Calculated properties

Calculations on the band of the bend of OH bonded to Hf and Sn (mixed with the bend of OH bonded to Si; the higher in wavenumber of 2 such; one mode per cell) at the reacting site after the step Sn-O-H* + HfCl4 → Sn-O-HfCl3* + HCl (earlier: SnCl4 binds at O-H and loses Cl as HCl, then H2O replaces the grafted group's Cl with OH, releasing HCl (three times)) on (101) surface of α-cristobalite SiO₂ with 4.9 Q³ silanols/nm² (simulation cell of 1.6 nm²) with r²SCAN+rVV10 (remark: not checked against measurements; the product may have lower forms) yield an infrared intensity per cell for polarization perpendicular to the surface of 0.0 km/mol. Calculations on the band of the Hf-N stretch of N bonded to two C and Hf (mixed with the symmetric Hf-C stretch of CH bonded to two C and Hf; the lower in wavenumber of 2 such; one mode per cell) at the reacting site after the step HfCp(NMe2)3 → Hf(C5H5)(NMe2)2* + NMe2* on bare buckled-dimer Si(100)-p(2×2) surface (simulation cell of 1.2 nm²) with DFT-PBEsol (remark: not checked against measurements; the product may have lower forms) yield an infrared intensity per cell for polarization perpendicular to the surface of 0.1 km/mol. With DFT-PBEsol, we obtain for the band of the bend of OH bonded to two Hf (mixed with the Hf-O stretch of OH bonded to two Hf; the 4th highest in wavenumber of 4 such; one mode per cell) at the reacting site after the step O-H* + HfCl4 → O-HfCl3* + HCl on amorphous HfO₂ surface with 6.7 OH groups per nm² (simulation cell of 1.2 nm²) (remark: not checked against measurements; one small patch, and a learned potential made the glass; the product may have lower forms; rough, from few k-points) an IR intensity per cell summed over both in-plane directions of 1.5 km/mol. With rev-vdW-DF2, we obtain for the band of the scissor of NH2 bonded to Al and Hf (one mode per cell) at the reacting site after the step N-H* + N-Hf(NH2)3* → (N)2Hf(NH2)2* + NH3 (earlier: HfCl4 binds at N-H and loses Cl as HCl, then NH3 replaces the grafted group's Cl with NH2, releasing HCl (three times)) on AlN(10-10) surface with each top-layer Al capped by one NH₂ and each top-layer N by one H (simulation cell of 0.9 nm²) (remark: not checked against measurements; the product may have lower forms) an infrared intensity per cell for polarization perpendicular to the surface of 2.7 km/mol.